compound & theory & calculated smallest valence-to-conduction band separation at the same k-point [eV] & density ρ [g cm⁻³] & ΔE vs. competing phases [meV atom⁻¹] \\
\hline
thortveitite-type cadmium pyrovanadate & r2SCANh & 4.00 & 4.74 & -42 \\